Simulation summary

yttrium gold indium oxide (Y4AuInO) (Cmcm, No. 63) | r2SCAN | absorption of a small sphere in water (400 to 700 nm) 22 μm²/μm³ | absorption of a small sphere in water (700 to 1350 nm) 4.7 μm²/μm³
Am(HF)(BF4)2F (P21/m, No. 11) | r2SCAN | energy above hull 0.0 meV/atom | cohesive energy 4.99 eV/atom | density 4.46 g/cm³ | formation energy with spin-orbit coupling -3.155 eV/atom
potassium hexachloromolybdate(III) (K3MoCl6) (P21/c, No. 14) | r²SCAN+U+rVV10 | electron mass (along b) 4.1 m_e | electron mass (at 16° from [10−1]) 16 m_e | electron mass (at 12° from [101]) 28 m_e
potassium sodium uranium selenide (K2NaUSe4) (P2/m, No. 10) | r²SCAN+rVV10 | nearest neighbours (U–Se) 2.67 Å | nearest neighbours (Na–Se) 2.95 Å | nearest neighbours (K–Se) 3.18 Å